## amorphous In-Ga-Zn-O (In:Ga:Zn = 1:4:1), O atom (bonded to 2 Ga and 1 Zn; 3.43 Å from the defect) at an O vacancy holding one H (charge +1; as H on metal; the missing O was bonded to 3 Ga; nearest metals Ga at 1.8 Å, Ga at 2.3 Å, Ga at 2.8 Å, Ga at 3.0 Å and Ga at 3.1 Å)
DFT (r2SCAN) results
remark: not checked against measurements; a learned potential made the glass; without the cell's charged background, about 0.2 eV higher per unit of positive charge; with the core hole its sign may differ
ΔE$_{B}$(O 1s, initial state) with respect to the pristine-film O average: -0.42 eV
initial-state chemical shift of the O 1s XPS binding energy from the same atom's defect-free value: -0.06 eV

## a-SiCN:H with 21 at.% H (modeled as Si$_{46}$N$_{32}$C$_{26}$H$_{28}$), reaction Si-C + NH3 → Si-NH2 + H-C of one molecule with one Si-C bond, at one 1.92 Å bond picked for a low transition state, with the attacked Si bonded to 1 H, 1 N and 2 C, and the leaving C to 1 H and 3 Si at angles of 97°, 112° and 133° to the bond
PBE0-D3(BJ) on r2SCAN+rVV10 geometries results
remark: the glass is a bond-switching model; this glass's gap and easiest reactions may be those of defects
calculated gamma-point energy gap of the simulation cell before exposure to the molecule: 4.64 eV
calculated E$_{g}$(Γ) of the cell in the reactant complex: 4.60 eV
calculated E$_{g}$ (Γ point, TS): 4.17 eV
calculated Γ–Γ gap of the periodic cell in the product configuration: 4.44 eV